DFT results

Compound & Space group & Method & Formation energy per atom [eV/atom] \\
\hline
cesium bismuth indium fluoride Cs$_{2}$BiInF$_{6}$ & C2/m, monoclinic & r²SCAN & -2.65 \\